Computed values

Ti<sub>3</sub>NbSi<sub>2</sub>Ge<sub>2</sub> in No. 47, 8 GPa by r2SCAN → atomic volume 14.7 Å^3/atom
ZnAl<sub>2</sub>O<sub>4</sub> spinel in No. 227, [111] axis strained uniaxially by +0.75% by revPBE+D3(BJ) → calculated direct band gap 4.167 eV
NbWS<sub>3</sub>Se in No. 156 by rev-vdW-DF2 → E<sub>form</sub> -0.98 eV/atom
La5YO9 in R3, +3.6% biaxial strain in the (0001) plane by LDA → harmonic average of the effective mass of holes over crystal directions 2.046 m_e